First-principles data

When intermetallic PtAg3Cu4 in Pmm2 is calculated with EAM (force field), the volume is 14 Å³ per atom.
We ran DFT-LDA on silver cadmium germanide (Ag6CdGe) in P4/mmm and found that its density of states within about 0.2 eV of the Fermi level is 0.275 states/eV per atom.
We ran GGA-PBEsol on ordered Cd0.6Hg0.2Zn0.2S in R3m and found that its mean electron mass is 0.08 electron masses.
We ran PET-MAD-S 1.6 (machine-learned potential) on zirconium tungsten titanium carbide (Zr2WTi2C5) in R-3m (ordering with R-3m symmetry, 25% of pairs unlike) and found that its volume is 11 Å³ per atom.
When intermetallic FeRu3 in I4/mmm is calculated with BEEF-vdW, the volume is 13 Å³ per atom.
We ran MACE-MPA-0 (machine-learned potential) on intermetallic MgHf5 in P-62m and found that its volume is 22 Å³ per atom.
We ran LDA (VWN) on intermetallic Hf2Co2Ag in P4/mbm and found that its density of states within about 0.2 eV of the Fermi level is 0.778 states/eV per atom.
We ran v2-sregTM on GaBP2 in P3m1 (+0.8% biaxial strain in the (11-20) plane) and found that its calculated band gap is 0.3 eV.
We ran PET-MAD-S 1.6 (machine-learned potential) on mercury tin sulfide (Hg3SnS4) in Pm-3m and found that its lowest optical phonon at the zone centre (negative if imaginary) is -36.50 cm⁻¹.
When niobium tungsten rhenium sulfide (Nb2WReS8) in Pm is calculated with r2SCAN+rVV10, the energy of formation is -1.1 eV per atom.
We ran HISS on intermetallic Rh3Ni3Ru2Al8 in P4/mmm (biaxially strained by +1% in the (001) plane, cell otherwise fixed) and found that its density of states within about 0.4 eV of the Fermi level is 0.217 states/eV per atom, its energy relative to the unstrained cell is 3.828 meV/atom and its mean in-plane stress, positive in tension is 4.751 GPa.
We ran PET-OMat-S (machine-learned potential) on NbMnC in P-62m and found that its shear modulus (Hill average) is 165.5 GPa, its Young's modulus (Hill average) is 417.6 GPa, its elastic constant C11 is 501.1 GPa, its elastic constant C12 is 176.0 GPa, its elastic constant C13 is 205.7 GPa and its elastic constant C33 is 449.2 GPa.